formula	symmetry	system	method	remark	surface energy [J/m2]
spinel MgCr2O4	-	(331) face	r2SCAN meta-GGA	-	2.25
tetragonal NaGaTe2	I4/mcm, no. 140	(211) face	r2SCAN+rVV10	-	0.36
tetragonal Sr3In2O5F2	I4/mmm, no. 139	(105) face	r2SCAN meta-GGA	perhaps lowered by a distortion	0.89
orthorhombic Rh4InAs3	Imm2, no. 44	(100) face	r2SCAN meta-GGA	-	1.28
cubic NaH	Fm-3m, no. 225	(100) face	r2SCAN+rVV10	-	0.31
monoclinic AgCuGa2Te2Se2	C2, no. 5	(20-1) face	r2SCAN+rVV10	-	0.42
β-TeI	-	(40-1) face	r2SCAN+rVV10	-	0.17
orthorhombic ZrTiZnN	Cmcm, no. 63	(130) face	r2SCAN meta-GGA	-	1.93